Computed values

amorphous In-Ga-O with In:Ga = 3:1, In atom (bonded to 5 O; to 6 O without the defect; 2.16 Å from the defect) at an O vacancy (charge 0; the missing O was bonded to 4 In; nearest metals In at 1.5 Å, In at 2.2 Å, In at 2.2 Å, In at 2.5 Å and In at 3.7 Å) by r2SCAN (remark: not checked against measurements; a learned potential made the glass; with the core hole its sign may differ) -> initial-state In 1s binding-energy shift (relative to its element's mean in the defect-free film) 0.60 eV, initial-state In 1s binding-energy shift (relative to the same atom without the defect) 0.51 eV
amorphous In-Zn-O with In:Zn = 1:5, In atom (bonded to 5 O; 3.04 Å from the defect) at interstitial H (charge -1; as a hydroxyl; nearest metals Zn at 2.4 Å, Zn at 2.4 Å, Zn at 2.7 Å, Zn at 2.7 Å and Zn at 3.0 Å) by r2SCAN (remark: not checked against measurements; a learned potential made the glass; it may ionize in a larger cell; metals trap two of the electrons, and in HSE06 such forms are almost never as stable as charge +1; includes a lasting rearrangement of the glass; without the cell's charged background, about 0.2 eV higher per unit of positive charge; with the core hole its sign may differ) -> initial-state In 1s binding-energy shift (relative to its element's mean in the defect-free film) -0.06 eV, initial-state In 1s binding-energy shift (relative to the same atom without the defect) -0.12 eV
amorphous In-Ga-O with In:Ga = 2:1, In atom (bonded to 6 O; 3.52 Å from the defect) at an O vacancy (charge 0; the missing O was bonded to 1 In and 2 Ga; nearest metals Ga at 1.5 Å, In at 2.1 Å, Ga at 2.1 Å, In at 3.0 Å and In at 3.5 Å) by r2SCAN (remark: not checked against measurements; a learned potential made the glass; with the core hole its sign may differ) -> initial-state In 1s binding-energy shift (relative to its element's mean in the defect-free film) 0.25 eV, initial-state In 1s binding-energy shift (relative to the same atom without the defect) 0.09 eV
amorphous phase of In-Ga-Zn-O with 10:1:1 cation stoichiometry, In atom (with a share of the trapped electrons; neighbours O at 2.06, 2.21, 2.22, 2.24 and 2.29 Å; nearest metal In at 3.03 Å; 2.75 Å from the defect) at interstitial H (charge -1; as a hydroxyl; nearest metals Zn at 2.5 Å, In at 2.6 Å, In at 2.8 Å, In at 2.9 Å and In at 3.3 Å) by r2SCAN (remark: not checked against measurements; a learned potential made the glass; it may ionize in a larger cell; metals trap two of the electrons, and in HSE06 such forms are almost never as stable as charge +1; without the cell's charged background, about 0.2 eV higher per unit of positive charge; with the core hole its sign may differ) -> initial-state In 1s binding-energy shift (relative to its element's mean in the defect-free film) 0.04 eV, initial-state In 1s binding-energy shift (relative to the same atom without the defect) 0.91 eV
amorphous phase of In-Ga-Zn-O with 5:1:3 cation stoichiometry, In atom (bonded to 5 O; 3.67 Å from the defect) at an O vacancy (charge +2; the missing O was bonded to 1 In, 1 Ga and 1 Zn; nearest metals Ga at 1.8 Å, Zn at 2.1 Å, In at 2.4 Å, Zn at 3.3 Å and In at 3.4 Å) by r2SCAN (remark: not checked against measurements; a learned potential made the glass; without the cell's charged background, about 0.2 eV higher per unit of positive charge; with the core hole its sign may differ) -> initial-state In 1s binding-energy shift (relative to its element's mean in the defect-free film) 0.10 eV, initial-state In 1s binding-energy shift (relative to the same atom without the defect) 0.06 eV
amorphous In-Zn-O with In:Zn = 2:1, In atom (bonded to 5 O; 2.57 Å from the defect) at interstitial H (charge +1; as a hydroxyl; nearest metals In at 2.5 Å, In at 2.6 Å, Zn at 2.7 Å, In at 2.8 Å and Zn at 2.9 Å) by r2SCAN (remark: not checked against measurements; a learned potential made the glass; without the cell's charged background, about 0.2 eV higher per unit of positive charge; with the core hole its sign may differ) -> initial-state In 1s binding-energy shift (relative to its element's mean in the defect-free film) -0.03 eV, initial-state In 1s binding-energy shift (relative to the same atom without the defect) 0.04 eV
amorphous phase of In-Ga-Zn-O with 2:1:3 cation stoichiometry, In atom (bonded to 5 O; to 6 O without the defect; 3.55 Å from the defect) at interstitial H (charge -1; as a hydroxyl; nearest metals Zn at 2.5 Å, In at 2.7 Å, Zn at 2.7 Å, Zn at 2.8 Å and In at 3.1 Å) by r2SCAN (remark: not checked against measurements; a learned potential made the glass; metals trap two of the electrons, and in HSE06 such forms are almost never as stable as charge +1; includes a lasting rearrangement of the glass; without the cell's charged background, about 0.2 eV higher per unit of positive charge; with the core hole its sign may differ) -> initial-state In 1s binding-energy shift (relative to its element's mean in the defect-free film) 0.09 eV, initial-state In 1s binding-energy shift (relative to the same atom without the defect) -0.08 eV
amorphous phase of In-Ga-Zn-O with 2:3:1 cation stoichiometry, In atom (bonded to 5 O; 3.10 Å from the defect) at interstitial H (charge +1; as a hydroxyl; nearest metals Ga at 2.5 Å, In at 2.6 Å, In at 2.8 Å, In at 2.8 Å and In at 3.1 Å) by r2SCAN (remark: not checked against measurements; a learned potential made the glass; without the cell's charged background, about 0.2 eV higher per unit of positive charge; with the core hole its sign may differ) -> initial-state In 1s binding-energy shift (relative to its element's mean in the defect-free film) -0.15 eV, initial-state In 1s binding-energy shift (relative to the same atom without the defect) 0.07 eV
a-InGaZnO4 at a low density of 5.53 g/cm³, In atom (bonded to 5 O; 3.00 Å from the defect) at interstitial H (charge +1; as a hydroxyl; nearest metals In at 2.7 Å, In at 2.8 Å, In at 3.0 Å, Ga at 3.2 Å and Ga at 3.3 Å) by r2SCAN (remark: not checked against measurements; a learned potential made the glass; includes a lasting rearrangement of the glass; without the cell's charged background, about 0.2 eV higher per unit of positive charge; with the core hole its sign may differ) -> initial-state In 1s binding-energy shift (relative to its element's mean in the defect-free film) 0.60 eV, initial-state In 1s binding-energy shift (relative to the same atom without the defect) 0.21 eV
amorphous phase of In-Ga-Zn-O with 3:1:2 cation stoichiometry, In atom (bonded to 6 O; 3.85 Å from the defect) at an O vacancy with one H 2.0 Å away (charge -1; as H on metal; the missing O was bonded to 3 In; the metals nearest to the vacant site are In at 1.7 Å, In at 1.7 Å, In at 2.2 Å, Ga at 3.6 Å and Ga at 3.6 Å) by r2SCAN (remark: not checked against measurements; a learned potential made the glass; metals trap two of the electrons, and in HSE06 such forms are almost never as stable as charge +1; without the cell's charged background, about 0.2 eV higher per unit of positive charge; with the core hole its sign may differ) -> initial-state In 1s binding-energy shift (relative to its element's mean in the defect-free film) 0.08 eV, initial-state In 1s binding-energy shift (relative to the same atom without the defect) 0.05 eV
amorphous phase of In-Ga-Zn-O with 3:2:1 cation stoichiometry, In atom (bonded to 6 O; 3.75 Å from the defect) at interstitial H (charge +1; as a hydroxyl; nearest metals Ga at 2.5 Å, In at 2.6 Å, In at 2.8 Å, In at 3.1 Å and In at 3.3 Å) by r2SCAN (remark: not checked against measurements; a learned potential made the glass; without the cell's charged background, about 0.2 eV higher per unit of positive charge; with the core hole its sign may differ) -> initial-state In 1s binding-energy shift (relative to its element's mean in the defect-free film) -0.31 eV, initial-state In 1s binding-energy shift (relative to the same atom without the defect) 0.02 eV
In2O3 with an amorphous structure, In atom (bonded to 6 O; 2.62 Å from the defect) at interstitial H (charge -1; as H on metal; nearest metals In at 1.7 Å, In at 2.2 Å, In at 2.6 Å, In at 2.8 Å and In at 2.9 Å) by r2SCAN (remark: not checked against measurements; a learned potential made the glass; usually not the lowest form at this charge; without the cell's charged background, about 0.2 eV higher per unit of positive charge; with the core hole its sign may differ) -> initial-state In 1s binding-energy shift (relative to its element's mean in the defect-free film) 0.09 eV, initial-state In 1s binding-energy shift (relative to the same atom without the defect) -0.10 eV
amorphous In-Zn oxide (In:Zn = 1:1), In atom (bonded to 5 O; 2.55 Å from the defect) at interstitial H (charge -1; as a hydroxyl; nearest metals In at 2.6 Å, Zn at 2.6 Å, In at 2.6 Å, In at 2.9 Å and Zn at 2.9 Å) by r2SCAN (remark: not checked against measurements; a learned potential made the glass; metals trap two of the electrons, and in HSE06 such forms are almost never as stable as charge +1; includes a lasting rearrangement of the glass; without the cell's charged background, about 0.2 eV higher per unit of positive charge; with the core hole its sign may differ) -> initial-state In 1s binding-energy shift (relative to its element's mean in the defect-free film) 0.40 eV, initial-state In 1s binding-energy shift (relative to the same atom without the defect) 0.33 eV
amorphous In-Ga-Zn oxide (In:Ga:Zn = 2:1:1), In atom (bonded to 5 O; to 6 O without the defect; 2.62 Å from the defect) at an O vacancy (charge 0; the missing O was bonded to 1 In and 2 Ga; nearest metals Ga at 1.1 Å, Ga at 1.7 Å, In at 2.6 Å, In at 3.0 Å and Zn at 3.3 Å) by r2SCAN (remark: not checked against measurements; a learned potential made the glass; with the core hole its sign may differ) -> initial-state In 1s binding-energy shift (relative to its element's mean in the defect-free film) 0.32 eV, initial-state In 1s binding-energy shift (relative to the same atom without the defect) 0.24 eV
amorphous In-Ga-Zn oxide (In:Ga:Zn = 4:1:1), In atom (bonded to 6 O; 3.28 Å from the defect) at interstitial H (charge +1; as a hydroxyl; nearest metals In at 2.5 Å, In at 2.5 Å, In at 2.8 Å, In at 3.0 Å and In at 3.3 Å) by r2SCAN (remark: not checked against measurements; a learned potential made the glass; without the cell's charged background, about 0.2 eV higher per unit of positive charge; with the core hole its sign may differ) -> initial-state In 1s binding-energy shift (relative to its element's mean in the defect-free film) 0.09 eV, initial-state In 1s binding-energy shift (relative to the same atom without the defect) 0.04 eV
amorphous In-Zn-O with In:Zn = 5:1, In atom (bonded to 6 O; 3.63 Å from the defect) at an O vacancy (charge +2; the missing O was bonded to 2 In and 1 Zn; nearest metals Zn at 2.1 Å, In at 2.5 Å, In at 2.5 Å, Zn at 2.6 Å and In at 3.4 Å) by r2SCAN (remark: not checked against measurements; a learned potential made the glass; without the cell's charged background, about 0.2 eV higher per unit of positive charge; with the core hole its sign may differ) -> initial-state In 1s binding-energy shift (relative to its element's mean in the defect-free film) -0.26 eV, initial-state In 1s binding-energy shift (relative to the same atom without the defect) -0.16 eV
amorphous phase of In-Ga-Zn-O with 4:2:3 cation stoichiometry, In atom (bonded to 5 O; to 6 O without the defect; 2.67 Å from the defect) at an O vacancy (charge +2; the missing O was bonded to 2 In, 1 Ga and 1 Zn; nearest metals In at 2.1 Å, Zn at 2.3 Å, Ga at 2.5 Å, In at 2.7 Å and In at 3.4 Å) by r2SCAN (remark: not checked against measurements; a learned potential made the glass; without the cell's charged background, about 0.2 eV higher per unit of positive charge; with the core hole its sign may differ) -> initial-state In 1s binding-energy shift (relative to its element's mean in the defect-free film) -0.01 eV, initial-state In 1s binding-energy shift (relative to the same atom without the defect) 0.06 eV
amorphous In-Zn-O with In:Zn = 1:3, In atom (with a share of the trapped electrons; neighbours O at 2.09, 2.13, 2.16 and 2.63 Å; nearest metal Zn at 2.65 Å; 3.57 Å from the defect) at interstitial H (charge -1; as a hydroxyl; nearest metals Zn at 2.3 Å, Zn at 2.4 Å, Zn at 2.5 Å, Zn at 2.5 Å and Zn at 2.5 Å) by r2SCAN (remark: not checked against measurements; a learned potential made the glass; it may ionize in a larger cell; metals trap two of the electrons, and in HSE06 such forms are almost never as stable as charge +1; without the cell's charged background, about 0.2 eV higher per unit of positive charge; with the core hole its sign may differ) -> initial-state In 1s binding-energy shift (relative to its element's mean in the defect-free film) 0.31 eV, initial-state In 1s binding-energy shift (relative to the same atom without the defect) 0.10 eV
amorphous phase of In-Ga-Zn-O with 3:1:1 cation stoichiometry, In atom (bonded to 5 O; 2.74 Å from the defect) at interstitial H (charge +1; as a hydroxyl; nearest metals In at 2.5 Å, Ga at 2.6 Å, Zn at 2.6 Å, In at 2.6 Å and In at 2.7 Å) by r2SCAN (remark: not checked against measurements; a learned potential made the glass; without the cell's charged background, about 0.2 eV higher per unit of positive charge; with the core hole its sign may differ) -> initial-state In 1s binding-energy shift (relative to its element's mean in the defect-free film) 0.14 eV, initial-state In 1s binding-energy shift (relative to the same atom without the defect) 0.19 eV
amorphous In-Zn oxide (In:Zn = 1:2), In atom (bonded to 4 O; to 5 O without the defect; 2.41 Å from the defect) at an O vacancy holding two H (charge 0; as two H on metals; the missing O was bonded to 2 In and 1 Zn; nearest metals Zn at 1.8 Å, In at 1.9 Å, In at 2.4 Å, In at 3.1 Å and Zn at 3.6 Å) by r2SCAN (remark: not checked against measurements; a learned potential made the glass; with the core hole its sign may differ) -> initial-state In 1s binding-energy shift (relative to its element's mean in the defect-free film) 0.69 eV, initial-state In 1s binding-energy shift (relative to the same atom without the defect) 0.67 eV
amorphous In-Ga-Zn oxide (In:Ga:Zn = 5:1:6), In atom (bonded to 5 O; 3.99 Å from the defect) at an O vacancy (charge 0; the missing O was bonded to 2 In and 2 Zn; nearest metals In at 1.7 Å, Zn at 1.7 Å, In at 2.4 Å, Zn at 2.7 Å and Zn at 3.1 Å) by r2SCAN (remark: not checked against measurements; a learned potential made the glass; with the core hole its sign may differ) -> initial-state In 1s binding-energy shift (relative to its element's mean in the defect-free film) -0.07 eV, initial-state In 1s binding-energy shift (relative to the same atom without the defect) -0.18 eV